DFT results

rev-vdW-DF2 gives an ordered monolayer of the amine C4H11N (R-NH2 → RNH2*, R = butyl) on bare Cu2O(111) (remark: not checked against measurements; a non-stoichiometric surface may be more stable; a small difference, which magnifies errors; at one density or more, not every molecule is bonded to the surface; at one density or more, includes a rearrangement of the surface) an incremental reaction energy per added molecule (3.23 → 4.84 nm⁻², negative if exothermic) of -0.8 eV.

r2SCAN meta-GGA gives a free-standing 0.43 nm thick (100) film of NiAl in Pm-3m (3 atomic layers, both faces Al-terminated, 300 K, current along [011]) (remark: not checked against measurements) a ballistic conductance per unit width of 8.52 G₀/nm, a Sharvin conductance per unit cross section GSh/A of 1.54 ×10¹⁵ S/m², a ballistic conductance per unit area relative to bulk of 1.50 and a σ/σ_bulk (same constant τ) of 1.54.

harmonic transition-state theory on r²SCAN+rVV10//rev-vdW-DF2 predicts that the reaction SiCl4* → SiCl3* + Cl* on Cu(111) (remark: the same calculation in rev-vdW-DF2 missed its lab check on barriers) has a log10(kf/s⁻¹) at 200 °C of 5.1, a log10(kf/s⁻¹) at 300 °C of 6.5, a log10(kf/s⁻¹) at 400 °C of 7.4, a log10 of the backward rate constant in site⁻¹ s⁻¹ at 300 °C and unit coverages of -2.9 and a reactive sticking coefficient at 300 °C (log10) of -5.0.

harmonic transition-state theory on r²SCAN+rVV10//rev-vdW-DF2 predicts that adsorbed Ru(CH3)F4 + adsorbed H → adsorbed RuF4 + adsorbed CH4 on Al-terminated RuAl(100) (remark: the same calculation in rev-vdW-DF2 missed its lab check on barriers; the saddle is only one stage's, and another may be higher; a much lower path may exist; DFT didn't follow the whole path) has a log10 of the forward reaction rate per site in s⁻¹ at unit coverages and 200 °C of -1.3, a log10 of the forward reaction rate per site in s⁻¹ at unit coverages and 300 °C of 1.2, a log10 of the forward reaction rate per site in s⁻¹ at unit coverages and 400 °C of 2.9 and a log10 of the backward rate constant in site⁻¹ s⁻¹ at 300 °C and unit coverages of -4.7.

RPBE//rev-vdW-DF2 gives the surface step CH2CH(C)O* + O* → CHCH(C)O* + OH* on the (211) face of rhodium (remark: not checked against measurements) a ΔEr (each adsorbed species calculated separately) of 0.22 eV.

scalar-relativistic LDA gives an isolated Co⁰–Pd⁰ atom pair (lowest electronic state found, relative to the separate atoms) (remark: not checked against measurements) an interatomic potential energy U(r) at r = 0.7 Å of 555.1 eV, an interatomic potential energy U(r) at r = 0.8 Å of 318.4 eV, an interatomic potential energy U(r) at r = 0.9 Å of 190.2 eV, an interatomic potential energy U(r) at r = 1 Å of 116.0 eV, an interatomic potential energy U(r) at r = 1.1 Å of 70.78 eV and an interatomic potential energy U(r) at r = 1.2 Å of 42.57 eV.

HSE06 hybrid DFT predicts that a regular Si-Si bond with added H near the interface of nitrided SiO2 on Si(001) (1.2 Å into the Si from interface 1) (remark: one site in one model) has a net magnetic moment (spin only) in charge state +1 of 0.00 μ_B, a nearest-neighbour distance of the H atom (H–Si), q = +1 of 1.626 angstrom and a partial charge of the hydrogen atom from intrinsic atomic orbitals, charge state +1 of -0.17 e.

r²SCAN+rVV10 predicts that a freestanding (100)-oriented rutile SnO2 (P42/mnm) film 4 cation layers thick (bare) (remark: not checked against measurements) has a size of the in-plane polar shift between the cation and anion sublattices in the middle of the film of 0.081 angstrom and a magnitude of the out-of-plane cation–anion polar displacement at the film center of 0.000 angstrom.

transition-state theory on HSE06-D3(BJ)//r²SCAN+rVV10 predicts that the reaction O-H* + Ru(EtCp)2 → O-Ru(EtCp)* + EtCpH (Ru(EtCp)2 = bis(ethylcyclopentadienyl)ruthenium) at a full inhibitor layer of bis(dimethylamino)dimethylsilane (bound by SiMe2(NMe2)2 + H* → SiC4H12N* + C2H7N; 1.7 per nm²) on non-crystalline HfO2 with 6.7 surface OH groups per square nanometer (1.19 nm² cell, gas at 10 Pa) (remark: not checked against measurements; a surface atom is drawn up, over an unknown barrier; one patch of a glass that a learned potential made; the separated products may be too high; with estimated vibrations) has an Arrhenius activation energy for product desorption into the gas phase at 250 °C of 0.61 eV and a log10 of the first-order rate constant for desorption of the gaseous product in s⁻¹ at 250 °C of 12.8.

RPBE//rev-vdW-DF2 gives CH3 overlayer on CsCl-structured RuSi(110) with both Ru and Si exposed (0.97 nm² cell) (remark: not checked against measurements; the surface itself rearranges; at best metastable in rev-vdW-DF2; a forced packing, past saturation) a mean adsorption energy per adsorbate at 13.4 per nm² (negative values mean binding) of -0.23 eV.

B2GP-PLYP-D3(BJ)//ωB97X-D3(BJ) predicts that the gas-phase dissociative electron attachment e⁻ + SiMeF3 → SiMeF2⁻ + F (remark: not checked against measurements) has a thermochemical onset at 0 K of 5.48 eV.

r²SCAN ΔSCF gives an O atom (of a hydroxyl; neighbours Ga at 1.95 Å (which has 5 O), In at 2.09 Å (6 O), In at 2.49 Å (6 O); H at 0.971 Å; 0.97 Å from the defect) at interstitial H (charge +1; as a hydroxyl; nearest metals Ga at 2.5 Å, Ga at 2.6 Å, In at 2.7 Å, In at 3.0 Å and In at 3.0 Å) in amorphous In-Ga mixed oxide with a molar In-to-Ga ratio of 1:1 (remark: a learned potential made the glass; without the cell's charged background, about 0.2 eV higher per unit of positive charge) an O 1s core-level shift (CLS) from the mean O binding energy in the pristine film of 1.74 eV.

r²SCAN-D4/SMD//B3LYP-D4 predicts that the Ta-O hydrolysis step in acidic wet etching of Ta2O5 (modeled by the TaO(OH)2-OTaO(OH)2 cluster) with aqueous H3O⁺ (6 further explicit waters, etchant at 1 mol/L, hydrolysis) (remark: this method missed its lab check; the change with temperature is unreliable; the metal has fewer neighbors than in many solids, so may react far more easily than its film; the metal may hold too few waters; ωB97M-V's barriers on metals are below measured ones; forms with a further bridge, which can be much lower, were left out) has a log10 of the per-bond transition state theory rate in s⁻¹ at 80 °C in 1 M etchant of -1.0 and a log10 of the per-bond transition state theory rate in s⁻¹ at 160 °C in 1 M etchant of 1.4.

r²SCAN-D4//ωB97X-D3(BJ) gives gas-phase SnF⁺ production via e⁻ + SnF(NH2) → SnF⁺ + NH2 + 2e⁻ (remark: not checked against measurements) a thermochemical onset at 0 K of 10.58 eV.

DFT (PBEsol) gives Ga replacing Ag at the Σ5 [001](310) symmetrical tilt boundary of fcc Ag (one Ga atom per 0.27 nm² of boundary, pulled along its normal at 0 K with the lateral lattice held, 40-site bicrystal 4.1 Å across at its narrowest with boundaries 13 Å apart, strain counted from the clean bicrystal's length, tension positive) a normal stress at 0% strain of 1.1 GPa, a normal stress at 3% strain of 4.5 GPa, a normal stress at 6% strain of 7.2 GPa, a normal stress at 9% strain of 9.3 GPa, a normal stress at 12% strain of 10.9 GPa and a normal stress at 13.5% strain of 11.4 GPa.

r²SCAN-D4//PBE0-D3(BJ) predicts that the gas-phase reaction TiH(NEtMe)3 → Ti(NEtMe)2 + HNEtMe (remark: not checked against measurements; the saddle lies below the separated products; the program warned about an electronic state; the products need a change of spin) has a single-step enthalpy barrier at 298 K of 203.6 kJ mol⁻¹.

PBE0-D3(BJ)//ωB97X-D3(BJ) predicts that the product complex of the gas-phase ligand exchange Al(CH3CH(CH3)O)(CH3)2 + Zn(C2H5)2 → Al(CH3CH(CH3)O)(C2H5)(CH3) + Zn(C2H5)(CH3) (singlet) (remark: not checked against measurements) has a H(298 K) − ΣH(free reactants, 298 K) of -89.5 kJ mol⁻¹.

r²SCAN+rVV10//rev-vdW-DF2 gives the dissociation of adsorbed CHOH into adsorbed HCO and H on Mo(111) (remark: not checked against measurements) a ΔEr (each adsorbed species calculated separately) of -0.97 eV.

r²SCAN+rVV10 predicts that SOCl2 on α-quartz SiO2(0001) with 9.7 geminal silanols per nm² (coverage 0.70 per nm², intact) has a d_min(S_ads···O_surf), nonbonded of 3.00 angstrom, a largest S-O bond length change, adsorbed minus free molecule of 0.006 angstrom and a largest S-Cl bond length change, adsorbed minus free molecule of -0.005 angstrom.

HSE06 hybrid DFT gives a V_Si-B_Si pair in zinc-blende SiGe (an ordered alloy, charge -1, spin 1, about Cs symmetry, nucleus: B with 4 Ge at 2.08 to 2.19 Å, part of the defect, 5.89 Å from the atom with the most spin) (remark: in a test radical the isotropic part was over 25% off the all-electron value) a smallest-magnitude ¹¹B A-tensor principal component of 0.13 MHz, a ¹¹B principal hyperfine component A2 (intermediate in magnitude) of 0.14 MHz, a largest-magnitude principal value of A(¹¹B) of 1.13 MHz and a core contribution to A_iso(¹¹B) of -0.39 MHz.

HISS + transition-state theory with r²SCAN prefactors gives H interstitial in amorphous In-Ga-Zn-O (In:Ga:Zn = 1:1:2) (mean over samples) (remark: a learned potential made the glass; the activation energy is too high, to judge by measurements) an Arrhenius activation energy of the defect diffusivity (q = +1, 100–400 °C) of 1.25 eV.

ωB97M-V//ωB97X-D3(BJ) predicts that the bimolecular gas-phase abstraction step H + AlH(CH3)2 → Al(CH3)2 + H2 has a ΔH_rxn at 298 K of -67.7 kJ mol⁻¹, a Gibbs free energy of the products relative to the reactants at 100 °C and 1 bar of -71.5 kJ mol⁻¹, a Gibbs free energy of the products relative to the reactants at 200 °C and 1 bar of -72.6 kJ mol⁻¹, a Gibbs free energy of the products relative to the reactants at 300 °C and 1 bar of -73.6 kJ mol⁻¹ and a Gibbs free energy of the products relative to the reactants at 400 °C and 1 bar of -74.6 kJ mol⁻¹.

B3LYP-D4/C-PCM predicts that the SiH2(OH)-GeH3 cluster model of SiGe at the second transition state of silicon–germanium bond scission by HF2⁻ in aqueous medium (3 further explicit waters, etchant at 1 mol/L, associative path; at this point: Si-Ge breaks) has a silicon–germanium separation along the bond to the leaving group of 3.132 angstrom and an imaginary frequency magnitude of 59 cm-1.

scalar-relativistic r²SCAN predicts that an isolated pair of neutral K and Ru atoms (lowest electronic state found) has a splitting between the two lowest-energy electron configurations found (R = 2.4 Å) of 0.13 eV and a splitting between the two lowest-energy electron configurations found (R = 2.6 Å) of 0.11 eV.